* alpha-Si3N4 in P31c, Mg on Si's site, on the 6c site with 4 N neighbours at a mean 1.73 Å: DFT-HSE06 distance from the Mg atom to its nearest neighbour, N (charge 0) 1.88 Å, displacement of the Mg atom from the lattice site (charge 0) 0.14 Å